Task: estimate the r2SCAN+rVV10 result for Sr$_{2}$CuAgSb$_{2}$ (P$\bar{6}$m2).
Answer: electron effective mass 0.30 m_e

Task: estimate the DFT (r2SCAN) result for Sc$_{5}$Co$_{2}$ (C2/c).
Answer: mean Bader basin volume (Sc) 14.5 Å³ and mean Bader basin volume (Co) 32.4 Å³

Q: What does DFT (r2SCAN) give for CeCrB$_{4}$ (Pbam)?
A: The elastic constant (C44) is 212 GPa, the elastic constant (C55) is 212 GPa and the elastic constant (C66) is 217 GPa.

Task: estimate the r2SCAN+rVV10 result for CsCeCuS$_{3}$ (Cmcm).
Answer: electron effective mass 27.00 m_e

Q: What does r2SCAN shifted to the HSE06 gap give for Hf2ON2 (P1)?
A: The refractive index at 589 nm (at 47° from a) is 2.55, the refractive index at 589 nm (at 44° from b) is 2.58 and the refractive index at 589 nm (at 54° from a) is 2.58.

Q: What does DFT (r2SCAN) give for SrGa2Al4 (Cmmm)?
A: The mean Bader basin volume (Sr) is 19.1 Å³, the mean Bader basin volume (Ga) is 27.6 Å³ and the mean Bader basin volume (Al) is 16.0 Å³.

Q: What does DFT (r2SCAN) give for Sc$_{4}$RhZn$_{2}$In (R$\bar{3}$m)?
A: The states at the Fermi level per eV per atom of its element (Sc 3d) is 0.77, the states at the Fermi level per eV per atom of its element (Rh 4d) is 0.27, the states at the Fermi level per eV per atom of its element (Zn 3d) is 0.014, the states at the Fermi level per eV per atom of its element (In 5s) is 0.011 and the states at the Fermi level per eV per atom of its element (In 5p) is 0.26.

Task: estimate the hybrid DFT (HSE06) result for AgUF6 (P42/mcm).
Answer: theoretical least direct gap 3.75 eV

Q: What does DFT (r2SCAN) give for LiNbO3 (Pbcm)?
A: The hole mass (along c) is 2.1 m_e, the hole mass (along b) is 7.3 m_e and the hole mass (along a) is 12 m_e.

Q: What does DFT (r2SCAN) give for HfCo$_{3}$B$_{2}$ (P6/mmm)?
A: The formation energy is -0.49 eV/atom.

Task: estimate the DFT (r2SCAN) result for CrCo$_{2}$GaC (P4/mmm).
Answer: resistivity times mean free path along worst axis 16.4 ×10⁻¹⁶ Ω m² and spin polarisation of current -15 %

Task: estimate the DFT (r2SCAN) result for Au$_{7}$Zn$_{2}$Ga (C2/c).
Answer: states at the Fermi level per eV per atom of its element (Au 5d) 0.081, states at the Fermi level per eV per atom of its element (Zn 3d) 0.006, states at the Fermi level per eV per atom of its element (Ga 4s) 0.082 and states at the Fermi level per eV per atom of its element (Ga 4p) 0.44

Task: estimate the DFT (r2SCAN) result for Rb$_{4}$P$_{2}$O$_{7}$ (P6$_{3}$/mmc).
Answer: theoretical band gap 4.37 eV

Q: What does DFT (r2SCAN) give for Ti$_{4}$SnSe$_{8}$ (R$\bar{3}$m)?
A: The bulk modulus is 38 GPa.

Q: What does DFT (r2SCAN) give for Ti$_{2}$Ta$_{3}$Ge$_{3}$ (P6$_{3}$/mcm)?
A: The plasma frequency is 2.86 eV, the rms Fermi velocity is 2.34 ×10⁵ m/s, the resistivity times mean free path is 16.1 ×10⁻¹⁶ Ω m², the lowest plasma frequency is 1.99 eV, the highest plasma frequency is 4.07 eV and the resistivity times mean free path along best axis is 9.31 ×10⁻¹⁶ Ω m².

Q: What does DFT (r2SCAN) give for Y$_{4}$CoIn (C2/c)?
A: The mean Bader charge (Y) is 1.17 e, the mean Bader charge (Co) is -2.38 e and the mean Bader charge (In) is -2.30 e.

Q: What does DFT (r2SCAN) give for Ni3Ga2Te2 (R-3m) (remark: metallic, and in good metals electrons carry most of the heat)?
A: The bulk over shear modulus is 1.71, the longitudinal sound speed is 3.15 km/s, the transverse sound speed is 1.81 km/s, the mean sound speed is 2.01 km/s, the Debye temperature is 219 K and the minimum lattice thermal conductivity is 0.51 W/(m K).

Task: estimate the DFT (r2SCAN) result for La$_{5}$NiAu$_{2}$ (Pbam).
Answer: resistivity times mean free path along worst axis 37.2 ×10⁻¹⁶ Ω m²

Task: estimate the r2SCAN+rVV10 result for C$_{5}$H$_{6}$LiN$_{3}$O$_{3}$ (P2$_{1}$/c).
Answer: field gradient Vzz (Li) 0.138 ×10²¹ V/m², field gradient's asymmetry (Li) 0.45, quadrupole coupling size (Li) 0.134 MHz and highest NQR line (Li) 0.069 MHz

Q: What does r2SCAN shifted to the HSE06 gap give for Gd$_{2}$P$_{3}$N$_{7}$ (P$\bar{4}$2$_{1}$m)?
A: The refractive index at 589 nm (across c) is 2.17 and the refractive index at 589 nm (along c) is 2.26.

Task: estimate the DFT (r2SCAN) result for Fe3Ni4Al (I4/mmm) (remark: metallic, and in good metals electrons carry most of the heat).
Answer: bulk over shear modulus 2.19, longitudinal sound speed 6.17 km/s, transverse sound speed 3.29 km/s, mean sound speed 3.67 km/s, Debye temperature 486 K and minimum lattice thermal conductivity 1.4 W/(m K)

Q: What does r2SCAN+rVV10 shifted to the HSE06 gap give for LiAg5Br6 (P3m1)?
A: The theoretical onset above band gap is 0.48 eV, the onset of direct absorption at 10 per μm is 4.42 eV, the direct absorption at 589 nm is 0.00 per μm and the efficiency of an ideal solar cell 0.5 μm thick by direct absorption is 10.6 %.

Task: estimate the DFT (r2SCAN) result for 119Sn Mössbauer spectroscopy of Y$_{2}$Ir$_{2}$Sn (Immm).
Answer: isomer shift against CaSnO3 or SnO2 (Sn) 1.53 mm/s, quadrupole splitting (Sn) 1.11 mm/s, field gradient Vzz (Sn) -12.7 ×10²¹ V/m² and field gradient's asymmetry (Sn) 0.59

Q: What does DFT (r2SCAN) give for La$_{6}$YIn$_{5}$ (Cmmm)?
A: The site moments (Y) is 0.27 μB.